First-principles data

Formula	Space group	System	Theory	Remark	Result
monoclinic ZrO2	P21/c	Ge substituting for Zr neighboring Si substituting for Zr, charge +1, C1 symmetry, local vibrational mode: the 2nd highest of 3, mainly a stretch of O-Si	r2SCAN	-	KE(O)/KE(mode) for O at 1.64 Å from defect Si (higher ratio of 2 such atoms) 0.66; mode kinetic energy fraction on the defect Si 0.19; fractional contribution to the mode's kinetic energy from the smaller contributor of 2 oxygen atoms 1.64 Å from the defect's silicon 0.06; modal KE fraction (O neighbour, 1.68 Å from defect Si) 0.04
wurtzite GaN	P63mc	Ca on Ga's site next to interstitial Be, charge +1, C1 but nearly Cs symmetry, local vibrational mode: the 8th highest of 9 found about its light atoms, in a phonon gap	r2SCAN	further local modes may be missing	squared amplitude of the normalized mass-weighted eigenvector on a Ga atom 2.31 Å from the defect Be 0.04; tilt of the defect Be atom's oscillation direction away from the c-axis 40 deg
4H-SiC	P63mc	Mg substituting for Si, 4H polytype, charge 0, C3v symmetry, local vibrational mode: the 2nd highest of 3, mostly of atoms other than the defect's Mg, 2-fold degenerate, in a phonon gap	r2SCAN	-	fraction of the mode's kinetic energy on a nearby Si atom (4th largest contribution among 4 such atoms) 0.03
zircon (ZrSiO4)	-	H interstitial, charge +1, C1 symmetry, local vibrational mode: the highest of 4, mainly a stretch of O-H	r2SCAN	-	mode kinetic energy fraction on the defect H 0.94; modal KE fraction (O neighbour, 1.00 Å from defect H) 0.06; tilt of the defect H atom's oscillation direction away from the c-axis 87 deg
zinc-blende GaAs	F-43m	N on As's site next to Si on Ga's site, charge -1, Cs symmetry, local vibrational mode: the 3rd highest of 5	r2SCAN	-	mode kinetic energy fraction on the defect Si 0.50; mode kinetic energy fraction on the defect N 0.23; kinetic energy fraction of the mode localized on the larger contributor of the 2 Ga neighbors at 1.97 Å from the defect N 0.10; kinetic energy fraction of the mode localized on the smaller contributor of the 2 Ga neighbors at 1.97 Å from the defect N 0.10; squared amplitude of the normalized mass-weighted eigenvector on a Ga atom 2.49 Å from the defect Si 0.03; angular deviation from ⟨111⟩ of the motion of the silicon atom in the defect 19 deg
rock-salt MgO	-	B substituting for Mg neighboring Ti substituting for Mg, charge +3, Cs symmetry, local vibrational mode: the highest of 4	r2SCAN	-	mode kinetic energy fraction on the defect B 0.74; KE(O)/KE(mode) for O at 1.41 Å from defect B (higher ratio of 2 such atoms) 0.12; fractional contribution to the mode's kinetic energy from the smaller contributor of 2 oxygen atoms 1.41 Å from the defect's boron 0.10; angular deviation from ⟨110⟩ of the motion of the boron atom in the defect 5 deg
w-AlN	-	Hf substituting for Al neighboring the H interstitial, charge -1, C1 symmetry, local vibrational mode: the highest of 3, mainly a stretch of Hf-H	r2SCAN	-	mode kinetic energy fraction on the defect H 0.99; tilt of the defect H atom's oscillation direction away from the c-axis 80 deg
wurtzite ZnO	-	Al substituting for Zn neighboring Li substituting for Zn, charge 0, Cs symmetry, local vibrational mode: the 10th highest of 10, in a phonon gap	r2SCAN	-	mode kinetic energy fraction on the defect Al 0.29; KE(O)/KE(mode) for O at 1.80 Å from defect Al (higher ratio of 2 such atoms) 0.11; modal KE fraction (O neighbour, 1.79 Å from defect Al) 0.11; fractional contribution to the mode's kinetic energy from the smaller contributor of 2 oxygen atoms 1.80 Å from the defect's aluminum 0.10; modal KE fraction (O neighbour, 1.76 Å from defect Al) 0.05; tilt of the defect Al atom's oscillation direction away from the c-axis 55 deg
beta-Ga2O3	C2/m	S on O's site next to interstitial O, charge 0, at a 3-fold site of O, Cs symmetry, local vibrational mode: the only one, shared by the defect's O and S	r2SCAN	-	mode kinetic energy fraction on the defect O 0.69; mode kinetic energy fraction on the defect S 0.25
molybdenite (MoS2)	P63/mmc	N substituting for S neighboring Ta substituting for Mo, 2H polytype, at the measured lattice, charge -1, Cs symmetry, local vibrational mode: the highest of 3, mainly a stretch of Ta-N	r2SCAN	-	mode kinetic energy fraction on the defect N 0.91; squared amplitude of the normalized mass-weighted eigenvector on a Ta atom 2.02 Å from the defect N 0.03; tilt of the defect N atom's oscillation direction away from the c-axis 35 deg
hexagonal La2O3	-	vacant La site neighboring the H interstitial, charge -2, C1 but nearly Cs symmetry, local vibrational mode: the 2nd highest of 3, a bend or wag of H across its bond to O	r2SCAN	-	mode kinetic energy fraction on the defect H 0.88; modal KE fraction (O neighbour, 0.97 Å from defect H) 0.05; tilt of the defect H atom's oscillation direction away from the c-axis 17 deg
ferroelectric orthorhombic HfO2	-	N substituting for O neighboring the H interstitial, charge +2, at a 3-fold site of O, C1 symmetry, local vibrational mode: the highest of 4, mainly a stretch of N-H	r2SCAN	-	mode kinetic energy fraction on the defect H 0.94; mode kinetic energy fraction on the defect N 0.06
ordered Hf0.5Zr0.5O2	Pc	N substituting for O neighboring Ta substituting for Hf, polar orthorhombic phase, Hf and Zr in alternate (001) planes, charge +2, at a 3-fold site of O, C1 symmetry, local vibrational mode: the only one	r2SCAN	may lie within the host's longitudinal optical band	mode kinetic energy fraction on the defect N 0.45; modal KE fraction (O neighbour, 1.54 Å from defect N) 0.32
CuAu-type In0.5Ga0.5As	-	vacant As site neighboring the H interstitial, In and Ga in alternate (001) planes (the real alloy is mostly random), charge +2, C2v symmetry, local vibrational mode: the highest of 3, an asymmetric In-H-In stretch	r2SCAN	the structure may be metastable in r2SCAN	mode kinetic energy fraction on the defect H 1; tilt of the defect H atom's oscillation direction away from the c-axis 90 deg
rutile GeO2	P42/mnm	vacant O site neighboring the H interstitial, charge +1, C2v symmetry, local vibrational mode: the 2nd highest of 3	r2SCAN	the H fills the vacancy	mode kinetic energy fraction on the defect H 0.79; tilt of the defect H atom's oscillation direction away from the c-axis 6 deg
zinc-blende InP	F-43m	C on P's site next to Si on In's site, charge 0, C3v symmetry, local vibrational mode: the 4th highest of 6 found about its light atoms	r2SCAN	further local modes may be missing; may lie within the host's longitudinal optical band	mode kinetic energy fraction on the defect Si 0.35; maximum kinetic energy distribution (KED) fraction among the 3 phosphorus atoms 2.37 Å from the defect's silicon 0.18; kinetic energy fraction of the mode localized on the 2nd largest contributor of the 3 P neighbors at 2.37 Å from the defect Si 0.12; mode kinetic energy fraction on the defect C 0.08; 3rd largest fractional contribution to the mode kinetic energy among the 3 P neighbors 2.37 Å away from the Si of the defect 0.08; angular deviation from ⟨111⟩ of the motion of the silicon atom in the defect 17 deg
zinc-blende SiGe	F-43m	B on Ge's site next to P on Ge's site, an ordered alloy, charge 0, Cs symmetry, local vibrational mode: the 4th highest of 10, mostly of atoms other than the defect's B and P	r2SCAN	-	kinetic energy fraction of the mode localized on the smaller contributor of the 2 Si neighbors at 2.36 Å from the defect P 0.05; squared amplitude of the normalized mass-weighted eigenvector on a Si atom 2.12 Å from the defect B 0.03; squared amplitude of the normalized mass-weighted eigenvector on a Si atom 2.39 Å from the defect P 0.02
cubic Y2O3	Ia-3	Al on Y's site next to N on O's site, charge +4, C1 symmetry, local vibrational mode: the 3rd highest of 6	r2SCAN	-	mode kinetic energy fraction on the defect Al 0.43; modal KE fraction (O neighbour, 1.73 Å from defect Al) 0.40; modal KE fraction (O neighbour, 1.75 Å from defect Al) 0.14; angular deviation from ⟨110⟩ of the motion of the aluminum atom in the defect 7 deg
zinc-blende ZnS	F-43m	S on Zn's site, charge +2, Cs symmetry, local vibrational mode: the 3rd highest of 3 found about its light atoms, mostly of atoms other than the defect's S, in a phonon gap	r2SCAN	the structure may be metastable in r2SCAN; the ground state's spin is unsure; the defect has a further local mode, which wasn't calculated	modal KE fraction (S neighbor, 1.98 Å from defect S) 0.36; squared amplitude of the normalized mass-weighted eigenvector on a nearby Zn atom (larger value of 2 such atoms) 0.10; fraction of the mode's kinetic energy on a nearby Zn atom (smaller contribution of 2 such atoms) 0.10; mode kinetic energy fraction on the defect S 0.07
cubic ZnTe	-	P substituting for Te neighboring the H interstitial, charge 0, C3v symmetry, local vibrational mode: the 5th highest of 7 found about its light atoms, mostly of atoms other than the defect's H and P, 2-fold degenerate, in a phonon gap	r2SCAN	the defect has a further local mode, which wasn't calculated	maximum kinetic energy distribution (KED) fraction among the 3 zinc atoms 2.35 Å from the defect's phosphorus 0.14; kinetic energy fraction of the mode localized on the 2nd largest contributor of the 3 Zn neighbors at 2.35 Å from the defect P 0.14; 3rd largest fractional contribution to the mode kinetic energy among the 3 Zn neighbors 2.35 Å away from the P of the defect 0.14; squared amplitude of the normalized mass-weighted eigenvector on a nearby Te atom (larger value of 2 such atoms) 0.04; fraction of the mode's kinetic energy on a nearby Te atom (smaller contribution of 2 such atoms) 0.04
rutile TiO2	P42/mnm	vacant Ti site neighboring the H interstitial, charge -3, Cs symmetry, local vibrational mode: the highest of 2, mainly a stretch of O-H	r2SCAN	the perfect host has unstable modes in r2SCAN	mode kinetic energy fraction on the defect H 0.94; modal KE fraction (O neighbour, 0.97 Å from defect H) 0.06; tilt of the defect H atom's oscillation direction away from the c-axis 23 deg
HfSiO4	I41/amd	Si on Hf's site next to Si on Hf's site, charge +3, C1 symmetry, local vibrational mode: the highest of 4 found about its light atoms, in a phonon gap	r2SCAN	further local modes may be missing	modal KE fraction (O neighbour, 1.61 Å from defect Si) 0.04; modal KE fraction (O neighbour, 1.68 Å from defect Si) 0.03; fractional contribution to the mode's kinetic energy from the smaller contributor of 2 oxygen atoms 1.60 Å from the defect's silicon 0.03; fraction of the mode's kinetic energy on a nearby Si atom (smaller contribution of 2 such atoms) 0.03
alpha-Ge	-	B substitutional neighboring the O interstitial, at the measured lattice, charge -1, C1 but nearly Cs symmetry, local vibrational mode: the highest of 5, shared by the defect's O and B	r2SCAN	-	mode kinetic energy fraction on the defect O 0.53; mode kinetic energy fraction on the defect B 0.47; angular deviation from ⟨111⟩ of the motion of the oxygen atom in the defect 8 deg
zinc-blende ZnSe	F-43m	Li substituting for Zn neighboring Li substituting for Zn, charge 0, Cs symmetry, local vibrational mode: the 4th highest of 4, mainly a stretch of Se-Li	r2SCAN	-	fractional contribution to the mode's kinetic energy from the defect lithium atom whose nearest selenium neighbour is further away 0.94; squared amplitude of the normalized mass-weighted eigenvector on a Se atom 2.45 Å from the defect Li 0.04; deviation of the vibration direction from ⟨111⟩ for the defect's Li with the longer nearest-Se distance 23 deg